Crystal, Symmetry, System, Method, Remark, Result
Ga7CuTe9, No. 1, pair in the far arrangement, BEEF-vdW, doubtful: it includes the strain energy of another functional's geometry, pair interaction energy (negative = attractive) -2.610 eV
Ga3AlPAs3, P3m1, "(11-20) surface, 4.0 Å film", HISS+SOC, -, calculated E_gap 2.80 eV